1. gas-phase reaction CoCl2(AsH3) → CoCl2 + AsH3: CCSD(T)//PBE0-D3(BJ) bond dissociation enthalpy at 298 K 44.6 kJ/mol
2. amorphous InGaZnO4, O atom (bonded to 1 In, 1 Ga and 1 Zn; 3.33 Å from the defect) at an O vacancy holding one H (charge +1; as H on metal; the missing O was bonded to 1 In, 2 Ga and 1 Zn; nearest metals Ga at 1.9 Å, Zn at 2.1 Å, In at 2.3 Å, Ga at 2.5 Å and Ga at 2.9 Å): LAK on r2SCAN geometries (remark: such values missed their lab check; a learned potential made the glass) quadrupole coupling C_Q of ¹⁷O 4.83 MHz
3. Si(100)-(2×1), with one H on each dimer atom, reaction Si-H* + Si(nPr)(OMe)3 → Si-Si(nPr)(OMe)2* + MeOH (ligand exchange on a hydrogen-ended surface), 1.18 nm² cell: r2SCAN+rVV10 zero-point correction to the activation barrier (from the adsorbed state) 0.06 eV, zero-point correction to the transition-state energy (relative to the separated reactants) 0.07 eV, zero-point correction to the adsorption energy before reaction 0.01 eV, zero-point correction to the reaction energy (from the separated reactants to the separated products) 0.03 eV
4. third transition state in the aqueous oxidation of the Si-Si bond of SiH2(OH)-SiH(SiH3)2 (a cluster model of silicon) by H2O2, 3 further explicit waters, etchant at 1 mol/L, multistep oxidation; at this point: Si-O forms, Si-Si breaks, O-O breaks and H transfer: B3LYP-D4/C-PCM Si-Si distance (bond to the leaving group) 2.482 Å, magnitude of the imaginary frequency 496 cm-1
5. gaseous SiHFBr2, name: dibromofluorosilane: r2SCAN-D4//ωB97X-D3(BJ) (remark: this method's mean absolute error is over its lab check's limit) vertical ionization energy 10.70 eV
6. amorphous Ga-Zn oxide (Ga:Zn = 5:1), Ga atom (neighbours O at 1.85, 1.91 and 1.92 Å; nearest metal Zn at 2.86 Å; 1.73 Å from the defect) with the most spin in its sphere at an O vacancy holding two H (charge +1; as H2; the missing O was bonded to 3 Ga; nearest metals Ga at 1.7 Å, Ga at 2.6 Å, Ga at 2.8 Å, Ga at 2.9 Å and Ga at 3.4 Å): LAK on r2SCAN geometries (remark: a learned potential made the glass; this form is never the stable one in HSE06) net s spin on the atom (in its PAW sphere) 0.207 electrons, net p spin on the atom (in its PAW sphere) 0.133 electrons, net d spin on the atom (in its PAW sphere) -0.005 electrons
7. β-Si3N4(0001) with 6.0 NH2 and 6.0 NH per nm², surface N atom (bonded to H and Si, and to Hf of the adsorbate; accepting an H bond from N; 0.1 Å above the adsorbate-free surface's top heavy atom) beside the adsorbed product of the step N-H* + Hf(OtBu)4 → N-Hf(OtBu)3* + tBuOH, coverage 0.67 per nm²: r2SCAN+rVV10 (remark: the product may have lower forms) bond length N-H 1.01 Å, bond length N-Si 1.71 Å, bond length N-Hf (to the adsorbate) 2.11 Å, hydrogen-bond length from H to its acceptor (accepted from N) 2.21 Å
8. surface-bound SiCl3CH3 on (10-11)-oriented hexagonal MoSi2 with silicon termination: detailed balance with unit sticking on rev-vdW-DF2 (remark: this method missed its lab check on binding energies) log10 of the desorption rate constant in s⁻¹ (200 °C) 11.7, log10 of the desorption rate constant in s⁻¹ (300 °C) 12.4, log10 of the desorption rate constant in s⁻¹ (400 °C) 12.8
9. gas-phase dissociation Nb(NtBu)(OH)2 → Nb(OH)2 + NtBu: ωB97M-V//ωB97X-D3(BJ) (remark: not checked against measurements) bond dissociation energy at 0 K 5.09 eV
10. the reaction IrH(PF3)4(g) + 23/3 NH3(g) → Ir(s) + 23/6 N2(g) + 4 PH3(g) + 12 HF(g): CCSD(T) with measured sublimation enthalpies reaction enthalpy at 298 K 11.62 eV
11. model of the native oxide film on cobalt, wurtzite CoO(0001) with bridging OH at a surface density of 5.7 nm⁻², reaction O-H* + Ru(EtCp)2 → O-Ru(EtCp)* + EtCpH (Ru(EtCp)2 = bis(ethylcyclopentadienyl)ruthenium) at a full inhibitor layer of acetic acid (bound by AcOH + OH* → C2H3O2* + H2O; 5.7 per nm²), less one molecule per cell,, 1.40 nm² supercell, gas pressure 10 Pa: transition-state theory on rev-vdW-DF2//r2SCAN+rVV10 (remark: not checked against measurements; from a constrained structure, not a true saddle; this method nearly closes the oxide's gap; with estimated vibrations) log10 of the net rate per site in s⁻¹, ignoring competing reactions (150 °C) -33.8, log10 of the net rate per site in s⁻¹, ignoring competing reactions (250 °C) -27.5, log10 of the net rate per site in s⁻¹, ignoring competing reactions (350 °C) -23.2
12. alpha-quartz SiO2 (P3221), C on Si's site, net spin 1 μB at charge +1 and 0 μB at charge 0: r²SCAN mass-weighted displacement ΔQ between the charge states (+1/0) 5.87 amu^½ Å, largest displacement of an atom between the charge states (+1/0) 0.76 Å